Calculated properties

With AM05, we obtain for ZnTl₂ICl₃ [P2₁, No. 4] a ΔHf of -1.12 eV atom⁻¹.